| Crystal | System | Method | Remark | Fraction of sites for which q = 0 is the stable charge state [%] | Fraction of sites for which q = +2 is the stable charge state [%] |
|---|---|---|---|---|---|
| V_O in a-In-Hf-Zn-O (In:Hf:Zn = 3:1:2) | no. of sampled sites that can trap electrons: 23, Fermi level position: CBM | DD-PBE0 | a learned potential made the glass; not checked against measurements | 61 | 39 |
| V_O in a-In-Ga-Zn-O (In:Ga:Zn = 1:2:1) | no. of sampled sites that can trap electrons: 31, Fermi level position: CBM | HSE06 (relaxed in HSE06) | a learned potential made the glass; not checked against measurements | 61 | 39 |